crystal; space group; system; theory; shortest Mg–N separation, defect charge +1 [Å]; off-centre displacement of the Mg atom at charge +1 [Å]
InAl7N8; Cm; substitutional magnesium on the aluminum site, alloy with ordered site occupancy, 2a crystallographic site with 4 adjacent nitrogen atoms, 1.91 Å away on average; DD-RSH-CAM; 2.00; 0.09